First-principles data

thermal ALD of Mo on Mo(110) from Mo(CH2CHCHCH2)3, then O2, then NH3, doses: 10 Pa for 2 s then 100 Pa for 10 s then 100 Pa for 10 s, with 5 s purges / a mean-field microkinetic model on RPBE//rev-vdW-DF2 (worse than guessing on published processes) (remark: this model missed its lab check; depends on steps whose barriers are unknown; the precursor already loosens a ligand as it lands; the model has no sink for the precursor's carbon, so any that stays limits growth; no sign that the precursor is stable; saturation is unsure, as dense layers rebuild the surface) / highest temperature of the ALD window (scanned from 50 to 400 °C) 400 °C
AB-type thermal ALD process (A = [RhCl(CO)2]2, B = Si2H6) for RhSi on Si-terminated RhSi(011) in the MnP structure (lattice constants b < a < c), doses: 10 Pa for 2 s then 100 Pa for 10 s, with 5 s purges / a mean-field microkinetic model on optB88-vdW//rev-vdW-DF2 (worse than guessing on published processes) (remark: this model missed its lab check; growth from the precursor alone may be false; the model has no sink for the precursor's carbon, so any that stays limits growth; no sign that the precursor is stable; some by-products' volatility is assumed; saturation is unsure, as dense layers rebuild the surface; a dose's limit may be the assumed depth at some temperatures) / highest temperature of the ALD window (scanned from 50 to 400 °C) 350 °C